Computed values

DFT-HSE06 predicts that Co$_{2}$Fe$_{2}$NiPt (space group P-3m1, no. 164) has a net spin moment of 1.8 μB/atom.

TM gives AsMnRu$_{2}$ (space group Fm-3m, no. 225) a net spin moment of 1.0 μB/atom.

r²SCAN-L gives Ir$_{2}$O$_{6}$Sr (space group P-31m, no. 162) a net spin moment of 0.2 μB/atom.

rev-vdW-DF2 predicts that a (001) film of Co3PtNi2 (about 10 Å thick) has a net spin moment of 1.2 μB/atom.

HSE12s predicts that a (010) slab of CoCu$_{2}$Sc$_{3}$ (space group Cmmm, no. 65) (6.7 Å film) has a net spin moment of 0.0 μB/atom.

OFR2 gives MnPdCo6 (space group P-6m2) a net spin moment of 1.7 μB/atom.

vdW-DF-cx gives a (100) film of BaFeSi3 (about 8 Å thick (on the ordered crystal's own axes)) a net spin moment of 0.2 μB/atom.

DFT-PBEsol predicts that a thin film exposing the (100) face of Cu$_{5}$NiPt$_{4}$ (about 13 Å thick (on the ordered crystal's own axes), with Co for the outermost Cu) has a net spin moment of 0.4 μB/atom.